First-principles data

Task: estimate the PBEsol result for GdHg (Pm-3m).
Answer: net magnetization 3.74 μ_B/atom

Q: What does HSE06 give for CoNi2Zn (R-3m)?
A: The net magnetization is 0.85 μ_B/atom.

Task: estimate the HSE06 result for a Zr3Fe2Rh(1 0 1) slab (P4/mmm) (t_film = 12.0 Å).
Answer: net magnetization 0.42 μ_B/atom

Q: What does HSE06 give for BaMn2Bi2 (I4/mmm) (remark: not the ground state)?
A: The net magnetization is 1.89 μ_B/atom.

Task: estimate the r²SCAN result for a Sr2Fe2OSe2F2(1 0 0) slab (I4/mmm) (t_film = 8.0 Å).
Answer: net magnetization 0.89 μ_B/atom

Q: What does BEEF-vdW give for a TiMnRhCo(1 1 0) slab (F-43m) (t_film = 6.3 Å)?
A: The net magnetization is 1.05 μ_B/atom.

Q: What does PBEsol give for PrCoGe3 (I4mm)?
A: The net magnetization is 0.42 μ_B/atom.

Q: What does HSE06 give for a Mg4FeRh5(1 0 1) slab (P4/mmm) (t_film = 6.0 Å)?
A: The net magnetization is 0.66 μ_B/atom.

Q: What does PBEsol give for a slab cut parallel to the (10-11) plane of CoNi2Al2 (around 9 Å in thickness, indices relative to the ordered structure's axes)?
A: The net magnetization is 0.05 μ_B/atom.

Task: estimate the r²SCAN+rVV10 result for Mn12Ge2SnSi (Fm-3).
Answer: net magnetization 2.75 μ_B/atom

Task: estimate the PBEsol result for NdIrInAlGa3 (Fmmm) (remark: not the ground state).
Answer: net magnetization 0.48 μ_B/atom

Q: What does HSE06 give for FeCoPd4Ni10 (C2/m)?
A: The net magnetization is 0.94 μ_B/atom.

Q: What does LDA+U give for an atomically thin sheet of PbMnBr4 (P2/m) (3-layer)?
A: The net magnetization is 0.83 μ_B/atom.

Task: estimate the PBEsol result for AlB2-type GdB2.
Answer: net magnetization 2.40 μ_B/atom

Q: What does PBEsol give for a Co4PdNi(0 1 0) slab (Amm2) (t_film = 7.6 Å)?
A: The net magnetization is 1.36 μ_B/atom.

Q: What does PBEsol give for CoPt3Al4 (Im-3m)?
A: The net magnetization is 0.13 μ_B/atom.

Task: estimate the HSE06 result for CsFeGaF6 (P312).
Answer: net magnetization 0.44 μ_B/atom

Task: estimate the PBEsol result for a MnAl2Ge(0 0 1) slab (Cmcm) (t_film = 3.9 Å).
Answer: net magnetization 0.07 μ_B/atom

Task: estimate the HISS result for Fe3Si4 (C2/m).
Answer: net magnetization 0.94 μ_B/atom

Q: What does HSE06 give for the (100) surface of H2MnOCl2 (Pnma) (4.4 Å film)?
A: The net magnetization is 0.83 μ_B/atom.

Task: estimate the rMS-RPBEl result for a Fe3Co2Pd(1 1 0) slab (P4/mmm) (t_film = 7.7 Å).
Answer: net magnetization 2.14 μ_B/atom

Q: What does HSE06 give for a Fe7Ni3(1 0 0) slab (C2/m) (t_film = 12.6 Å)?
A: The net magnetization is 2.31 μ_B/atom.

Q: What does HSE06 give for the (110) surface of CoNi4 (I4/m) (11.6 Å film)?
A: The net magnetization is 1.09 μ_B/atom.

Task: estimate the PBEsol result for AgFeO2 (C2/c).
Answer: net magnetization 0.26 μ_B/atom